DFT results

ωB97M-V//ωB97X-D3(BJ) predicts that the gas-phase dissociation SiMe3(nPr) → SiMe3 + nPr (remark: not checked against measurements) has a BDE at 0 K of 3.87 eV.

r2SCAN-D4//ωB97X-D3(BJ) predicts that the gas-phase dissociation WEtCl5 → WCl5 + C2H5 (remark: not checked against measurements) has a BDE at 0 K of 0.93 eV.

PBE0-D3(BJ)//ωB97X-D3(BJ) predicts that the dissociation of CFBr3 into CBr3 and F in the gas phase (remark: not checked against measurements) has a BDE at 0 K of 4.27 eV.

ωB97M-V//ωB97X-D3(BJ) gives cleavage of the NiCl2–NH3 bond in gas-phase NiCl2(NH3) (remark: not checked against measurements) a BDE at 0 K of 1.18 eV.

PBE0-D3(BJ)//ωB97X-D3(BJ) predicts that the gas-phase dissociation nPrNH2 → CH3CH2CHNH2 + H (parent molecule: propylamine) (remark: not checked against measurements) has a BDE at 0 K of 3.69 eV.

B2GP-PLYP-D3(BJ)//ωB97X-D3(BJ) gives the gas-phase dissociation CH3CCl3 → CCl3 + CH3 (parent molecule: 1,1,1-trichloroethane) (remark: not checked against measurements) a BDE at 0 K of 3.57 eV.

r2SCAN-D4//ωB97X-D3(BJ) gives cleavage of the Si(OH)–OH bond in gas-phase Si(OH)2 (remark: not checked against measurements) a BDE at 0 K of 5.21 eV.

r2SCAN-D4//ωB97X-D3(BJ) gives the gas-phase dissociation MoO(NMe2) → Mo(NMe2) + O (remark: not checked against measurements) a BDE at 0 K of 6.78 eV.

r2SCAN-D4//ωB97X-D3(BJ) gives bond scission in a free B(NH3) molecule yielding B and NH3 (remark: not checked against measurements; the neutral has a lower form) a BDE at 0 K of 0.74 eV.

PBE0-D3(BJ)//ωB97X-D3(BJ) predicts that the gas-phase dissociation SiH3(nPr) → SiH3 + nPr (remark: not checked against measurements) has a BDE at 0 K of 3.44 eV.

CCSD(T)//ωB97X-D3(BJ) predicts that the dissociation of BF2(NH3) into BF(NH3) and F in the gas phase (remark: not checked against measurements; a ligand is only loosely held, with no true bond) has a BDE at 0 K of 5.43 eV.

B2GP-PLYP-D3(BJ)//ωB97X-D3(BJ) predicts that cleavage of the SiH3CH2CH2–SiH3 bond in gas-phase (CH2SiH3)2 (parent molecule: 1,4-disilabutane) (remark: not checked against measurements) has a BDE at 0 K of 3.44 eV.